Simulation summary

At the r2SCAN level, the Ti6IrGa(312) surface (space group Pm-3) shows a work function φ of 3.62 eV.
According to r2SCAN, the Fe2Ir(010) surface (space group Cmcm) has a work function φ of 5.01 eV.
At the r2SCAN level, the LaPtSi2(101) surface (space group Cmcm) shows a work function φ of 3.94 eV.
According to PBEsol, the Co2MnSn(311) surface (space group Fm-3m) has a work function φ of 4.25 eV.
According to r2SCAN+rVV10, the L21 TmPd2Sn(331) surface has a work function φ of 3.49 eV.
According to r2SCAN, the TiMnPt2(102) surface (space group I4/mmm) has a work function φ of 3.85 eV.
According to r2SCAN, the (11-20) surface of Ti5TaOs4 (space group R-3m) has a work function φ of 4.66 eV.
At the r2SCAN level, the InSn3Te4(111) surface (space group P4/mmm) shows a work function φ of 4.31 eV.
At the r2SCAN level, the Th2B2C3(101) surface (space group Pnnm) shows a work function φ of 2.70 eV.
At the r2SCAN level, the (551) surface of Ba2CoH6 (space group Fm-3m) shows a work function φ of 2.22 eV.
According to r2SCAN, the (110) surface of AuGa2 (space group Fm-3m) has a work function φ of 4.41 eV.
According to r2SCAN, the Sc4Ir3(10-11) surface (space group R-3) has a work function φ of 3.21 eV.
At the r2SCAN level, the LiLaNi(103) surface (space group Pnma) (spin polarisation off) shows a work function φ of 2.82 eV.
According to r2SCAN, the eta-Mn3N2(001) surface has a work function φ of 3.42 eV.
According to r2SCAN, the (210) surface of Hf2CoIn (space group Fm-3m) has a work function φ of 4.07 eV.
At the r2SCAN level, the (10-11) surface of Nd10In3Te3 (space group P-62m) shows a work function φ of 2.96 eV.
According to r2SCAN, the Y3ZnIn2(01-12) surface (space group P-3m1) has a work function φ of 3.46 eV.
According to r2SCAN, the Sc5O6(131) surface (space group C2/m) has a work function φ of 2.23 eV.
At the r2SCAN level, the Ti2Ni(102) surface (space group I4/mmm) (spin polarisation off) shows a work function φ of 3.72 eV.
According to r2SCAN, the (010) surface of CaIrO3 (space group Cmcm) has a work function φ of 1.21 eV.
According to r2SCAN, the CaGeN(110) surface (space group P4/nmm) has a work function φ of 2.89 eV.
According to r2SCAN, the Cr2Th3N6(001) surface (space group I4/mmm) has a work function φ of 2.76 eV.
According to r2SCAN, the Zr5ZnSn3(11-20) surface (space group P6_3/mcm) has a work function φ of 4.18 eV.
At the r2SCAN level, the Fe3Ni8(113) surface (space group C2/m) shows a work function φ of 4.99 eV.